Calculated properties

With r²SCAN, we obtain for Sc2RuAg in Fm-3m, cubic an energy of formation of -0.44 eV per atom.
With r²SCAN+rVV10, we obtain for TlAg2SrCl8 in P2/m an energy of formation of -1.25 eV per atom.
With r²SCAN, we obtain for La2Ir3PtAs4 in P-4m2, tetragonal an energy of formation of -0.92 eV per atom.
Calculations on Tl3MnSb2Se6 in C2/m, monoclinic with r²SCAN+rVV10 yield an energy of formation of -0.47 eV per atom.
With r²SCAN+rVV10, we obtain for VBr3F6 in P-1, triclinic an energy of formation of -1.91 eV per atom.
Calculations on Ba3Au8Ga3 in C2/m, monoclinic with r²SCAN yield an energy of formation of -0.59 eV per atom.
Calculations on AgCdCl6 in P-1, triclinic with r²SCAN+rVV10 yield an energy of formation of -0.77 eV per atom.
Calculations on SrMg2Pd2Sn2 in R-3m, rhombohedral with r²SCAN yield an energy of formation of -0.62 eV per atom.
Calculations on FrOsF6 in R-3, rhombohedral with r²SCAN yield an energy of formation of -2.41 eV per atom.
With r²SCAN, we obtain for Fe2Ni5Ga in Fmmm, orthorhombic an energy of formation of -0.17 eV per atom.
Calculations on CdInPuCl6 in P-31c with r²SCAN+rVV10 yield an energy of formation of -1.76 eV per atom.
With r²SCAN, we obtain for LaGaAl in C2/m, monoclinic an energy of formation of -0.63 eV per atom.
Calculations on TlTa(PO4)2 in P-3m1 with r²SCAN yield an energy of formation of -2.47 eV per atom.
Calculations on Y10Bi3Te3 in P-62m, hexagonal with r²SCAN+rVV10 yield an energy of formation of -1.00 eV per atom.
With r²SCAN+rVV10, we obtain for C11H18Cl2N4OPdS in P-1, triclinic an energy of formation of -0.18 eV per atom.
With r²SCAN, we obtain for Ta2Pd9Cu in P4/mmm an energy of formation of -0.39 eV per atom.
With r²SCAN, we obtain for Rh2ZnSi in P4/mmm, tetragonal an energy of formation of -0.72 eV per atom.
Calculations on Sr3Nb2VO9 in P-3m1, trigonal with r²SCAN+U yield an energy of formation of -3.20 eV per atom.
Calculations on La3RhPd2InSn2 in Amm2, orthorhombic with r²SCAN yield an energy of formation of -0.94 eV per atom.
With r²SCAN, we obtain for ScAg3Zn8 in P3m1, trigonal an energy of formation of -0.14 eV per atom.
Calculations on KYCdCl6 in P-31c, trigonal with r²SCAN+rVV10 yield an energy of formation of -2.20 eV per atom.
With r²SCAN, we obtain for Ca6MgGa2 in Immm, orthorhombic an energy of formation of -0.27 eV per atom.
Calculations on NiPd2Pt5 in I4/mmm, tetragonal with r²SCAN yield an energy of formation of -0.08 eV per atom.
With r²SCAN, we obtain for NbV2Ru3 in Pmma, orthorhombic an energy of formation of -0.27 eV per atom.
Calculations on K3NiOs2O9 in P-3m1, trigonal with r²SCAN+U yield an energy of formation of -1.50 eV per atom.
With r²SCAN+rVV10, we obtain for SrCaSb4 in Pm, monoclinic an energy of formation of -0.77 eV per atom.
With r²SCAN+rVV10, we obtain for Ba6Au2HI3 in C2/m, monoclinic an energy of formation of -1.13 eV per atom.
Calculations on In8Te12S3 in C2/c with r²SCAN+rVV10 yield an energy of formation of -0.46 eV per atom.
With r²SCAN, we obtain for Ba3CuPu2O9 in C2/m, monoclinic an energy of formation of -2.82 eV per atom.
Calculations on Ag2HgAuCl6 in P1 with r²SCAN+rVV10 yield an energy of formation of -0.60 eV per atom.
Calculations on Mg3AgAu2 in P4/mmm, tetragonal with r²SCAN yield an energy of formation of -0.48 eV per atom.
Calculations on Pb2Pd(SeO3)2Cl2 in P21/c, monoclinic with r²SCAN yield an energy of formation of -1.04 eV per atom.